Calculated properties

HCHO adsorbed on Rh(211) | rev-vdW-DF2 | smallest bond length between C of the adsorbate and Rh of the surface 2.09 Å | smallest bond length between O of the adsorbate and Rh of the surface 1.97 Å | length of the C–H bond in the adsorbed state 1.11 Å | length of the C–O bond in the adsorbed state 1.34 Å